Q: What does HSE06 hybrid DFT give for substitutional carbon (C_O) with additional hydrogen near the a-HfO2/a-In2O3 heterointerface (2.3 Å into the amorphous In2O3 from interface 1) (remark: one site in one model; includes a wider rearrangement of the stack; an unsure charge correction; the passivant doesn't stay bonded at the defect; its depth differs with its charge; not checked against measurements)?
A: The binding energy (positive if bound) relative to interstitial H 4.9 Å into the amorphous In2O3, Fermi level at the VBM of amorphous In2O3 is -0.96 eV, the H dissociation energy to interstitial H 4.9 Å into a-In2O3, EF at mid-gap of a-In2O3 is -0.96 eV and the H binding energy relative to interstitial H 4.9 Å into a-In2O3, positive if bound, EF at the CBM of a-In2O3 is -0.96 eV.